formula & system & theory & remark & result \\
\hline
reduced-density amorphous InGaZnO4 (ρ = 5.53 g cm⁻³) & O atom (bonded to 1 In, 1 Ga and 1 Zn at 1.79 to 2.16 Å), quenched structure 6, no defects & r2SCAN with semicore states & such values missed their lab check; a learned potential made the glass & nuclear quadrupole coupling constant C_Q of ¹⁷O -5.36 MHz \\
amorphous Si3N4 with 4.3 NH2 and 4.3 NH per nm² & (cyclopentadienyl)tris(dimethylamido)hafnium adsorbed on a full inhibitor layer of butanoic acid (bound by nPrCOOH + NH2* → C4H7O2* + NH3; 4.3 per nm²), 1.16 nm² cell & HSE06-D3(BJ)//r2SCAN+rVV10 & not checked against measurements; one patch of a glass that a learned potential made; the slab has a lower form & adsorption energy of the intact molecule, negative when bound -0.86 eV \\
pair of neutral Na and Xe atoms in vacuum & lowest-energy state found, with respect to the isolated atoms & scalar-relativistic ωB97M-V & not checked against measurements & pair potential V(r) at r = 0.2 Å 10458.7 eV; pair potential V(r) at r = 0.25 Å 6452.9 eV; pair potential V(r) at r = 0.3 Å 4295.9 eV; pair potential V(r) at r = 0.4 Å 2129.4 eV; pair potential V(r) at r = 0.45 Å 1541.9 eV; pair potential V(r) at r = 0.5 Å 1144.6 eV \\
amorphous HfF4 & ligand transfer F* + Al(CH3)3 → CH3* + AlF(CH3)2, which hands CH3 to a top Hf atom (originally bonded to 6 F), 1.39 nm² supercell & ωB97M-V//r2SCAN+rVV10 & not checked against measurements; one site of one small amorphous model & binding energy of the reactant on the surface before reaction (negative if bound) -1.44 eV; overall reaction energy, separated reactants to separated products 0.19 eV; energy change from the separated reactants to the products as adsorbed, desorption not included -1.62 eV; product desorption energy 1.81 eV \\